Computed values

r2SCAN+SOC run on RbAlSbH in R3m, (11-20) surface, 8.7 Å film (remark: doubtful: it includes the strain energy of another functional's geometry) finished: surface energy σ = 0.39 J/m2
HISS+SOC run on tetragonal BaCuSeF in P4/nmm, No. 129, (100) slab, 8.3 Å thin film (remark: doubtful: it includes the strain energy of another functional's geometry) finished: surface energy σ = 0.48 J/m2
r²SCAN run on YZr2Ga in Cmcm, (110) surface, 4.2 Å film finished: surface energy σ = 1.59 J/m2
HISS run on tetragonal SrAg₃Ga in I4mm, No. 107, (100) slab, 4.7 Å thin film (remark: doubtful: it includes the strain energy of another functional's geometry) finished: surface energy σ = 0.71 J/m2